{"formula": "aqueous [AuCl2]⁻", "case": "linear, singlet", "xc": "ωB97M-V/SMD//B3LYP-D4 with no outer waters", "Wiberg index W_Au–Cl": 0.43}